Computed values

quartz (silicon dioxide) in P3221, interstitial Ir atom, charge +2, spin 1/2, about C1 symmetry, nucleus: O with 2 Si at 1.63 to 1.66 Å and 1 Ir at 2.47 Å, 2.47 Å from the atom with the most spin by PBEsol on HSE06 geometries => isotropic ¹⁷O hyperfine coupling a -72.8 MHz, axial ¹⁷O hyperfine coupling b (A∥ = a + 2b) -13.1 MHz, net spin on the atom (in its Voronoi cell) 0.091 electrons
amorphous In-Zn-O with In:Zn = 1:5, In atom (bonded to 4 O at 2.03 to 2.10 Å), non-defective cell, melt-quench realization 6 by LAK on r2SCAN geometries (remark: such values missed their lab check, which had only other elements; a learned potential made the glass) => quadrupole coupling C_Q of ¹¹⁵In 248 MHz